First-principles data

Rb2CdSnTe4 (I-42m) by AK13 => electron effective mass 0.45 m₀